Simulation summary

Calculations on a shorted SrMoO₃(001)/BaTiO₃(001)/SrMoO₃(001) MFM stack (tetragonal P4mm ferroelectric, SrO electrode termination) (thickness 17 cation planes, terminated by TiO₂, SrMoO₃ in the cubic perovskite structure strained to match the ferroelectric, abrupt junctions, single-domain state) with LDA on r2SCAN+rVV10 geometries (remark: the same calculation in r2SCAN+rVV10 missed its lab check; carriers spilled into the film in r2SCAN+rVV10, so barriers and fields reflect a pinned band edge, not the interface; includes any change in the interface's bonding) yield a change in the electron barrier on polarization switching (pointing away from the electrode minus toward it) of 0.41 eV.
With r2SCAN meta-GGA, we obtain for interstitial H next to interstitial O in beta-Si3N4 (P63/m) (net spin 1 μB at charge 0 and 0 μB at charge -1, in a metastable form at charge 0) (remark: one charge is never the lowest (negative U); such energies were too low in their lab check) a vertical emission energy if radiative (electron capture at charge 0) of 3.13 eV and a vertical photoionization energy (hole release from charge 0) of 1.86 eV.
Calculations on an O atom (bonded to 1 In and 2 Ga; 3.14 Å from the defect) at an O vacancy holding one H (charge -1; as H on metal; the missing O was bonded to 1 Ga and 2 Zn; nearest metals Zn at 1.6 Å, Ga at 1.7 Å, Zn at 2.1 Å, Zn at 2.8 Å and Zn at 3.7 Å) in low-density a-InGaZnO₄ model with ρ = 5.24 g·cm⁻³ with HSE06 on r2SCAN geometries (remark: such values missed their lab check; a learned potential made the glass; it may ionize in a larger cell; metals trap two of the electrons, and in HSE06 such forms are almost never as stable as charge +1) yield a quadrupole coupling C_Q of ¹⁷O of 5.60 MHz.
With r2SCAN+rVV10, we obtain for a surface As atom (bonded to H and 3 Ga; 0.4 Å below the adsorbate-free surface's top heavy atom) beside reacted HCl (split into Cl (on Ga) and H (on As)) on GaAs(110) (clean surface) (surface coverage 0.74 nm⁻²) (remark: other products may be lower) a bond length As-H of 1.51 Å, a shortest bond length As-Ga of 2.45 Å and a longest bond length As-Ga of 2.50 Å.